Simulation summary

When a (100)-oriented surface of Sc2Ni2Sn [No. 127] (10.7 Å thick layer) is calculated with LDA (VWN), the density of states within about 0.2 eV of the Fermi level is 0.594 states/eV per atom.
We ran DFT-PBE on a (11-20)-oriented surface of CuZn [No. 166] (3.9 Å thick layer) and found that its density of states within about 0.2 eV of the Fermi level is 0.449 states/eV per atom.
We ran DFT-PBE on a (0001)-oriented surface of hcp potassium [No. 194] (7.8 Å thick layer) and found that its density of states within about 0.2 eV of the Fermi level is 0.768 states/eV per atom.
When a (100)-oriented surface of ordered Ta0.5Nb0.5Se4 [No. 89] (17.7 Å thick layer) is calculated with DFT-r2SCAN, the density of states within about 0.2 eV of the Fermi level is 0.242 states/eV per atom.
When a (0001)-oriented slab of AgMg3 (roughly 12 Å in thickness, outermost Ag sites occupied by Zn) is calculated with DFT-PBEsol (remark: doubtful), the density of states within about 0.2 eV of the Fermi level is 0.390 states/eV per atom.
We ran DFT-PBEsol on the (10-10) surface of PtBi2 [P31m] (17.3 Å film) and found that its density of states within about 0.2 eV of the Fermi level is 0.540 states/eV per atom.
When L10 AuCu is calculated with RPBE, the density of states within about 0.2 eV of the Fermi level is 0.265 states/eV per atom and the mean Fermi velocity is 13.24 10⁵ m/s.
When an ultrathin sheet of VSnS4 [No. 10] (2-layer slab) is calculated with DFT (LDA), the density of states within about 0.2 eV of the Fermi level is 0.459 states/eV per atom, the spin polarisation near the Fermi level is 35.88 % and the largest spin moment on one atom is 0.530 μB.
We ran DFT-PBEsol on LaSbTe [No. 129] (remark: doubtful) and found that its density of states within about 0.2 eV of the Fermi level is 0.175 states/eV per atom.
When Mg3Sc [No. 221] is calculated with revPBE, the density of states within about 0.2 eV of the Fermi level is 0.887 states/eV per atom and the mean Fermi velocity is 4.394 10⁵ m/s.
We ran AM05 on tungsten diphosphide (WP2) [No. 12] and found that its density of states within about 0.2 eV of the Fermi level is 0.260 states/eV per atom.
We ran DFT-PBE on a (001)-oriented surface of HfTa2C3 [No. 71] (14.4 Å thick layer) and found that its density of states within about 0.2 eV of the Fermi level is 0.293 states/eV per atom.
We ran DFT-PBE on the (001) surface of HfTi2N3 [Immm] (13.9 Å film) and found that its density of states within about 0.2 eV of the Fermi level is 0.387 states/eV per atom.
We ran revPBE on a (110)-oriented surface of NiCuSi [No. 216] (5.7 Å thick layer) and found that its density of states within about 0.2 eV of the Fermi level is 0.614 states/eV per atom.
When a (100)-oriented surface of MnFeNi2 [No. 119] (3.6 Å thick layer) is calculated with DFT-PBE, the density of states within about 0.2 eV of the Fermi level is 1.067 states/eV per atom, the spin polarisation near the Fermi level is -61.23 % and the largest spin moment on one atom is 3.908 μB.
When a (110)-oriented surface of Ti4AgCu [No. 123] (6.2 Å thick layer) is calculated with r2SCAN+rVV10, the density of states within about 0.2 eV of the Fermi level is 1.608 states/eV per atom.